Compound & System & Theory & Remark & Shortest bond length Zr-O [Å] & Longest bond length Zr-O [Å] & Bond length Zr-O (to the adsorbate) [Å] \\
\hline
clean m-ZrO$_{2}$(001) & surface Zr atom (bonded to 4 O, and to O of the adsorbate; 0.8 Å below the adsorbate-free surface's top heavy atom) beside reacted EtOH (split into C2H5O (on Zr) and H (on O)), adsorbed at an areal density of 0.93/nm² & r2SCAN+rVV10 & the surface is metastable, as it has a lower form; other products may be lower & 1.94 & 2.28 & 1.97 \\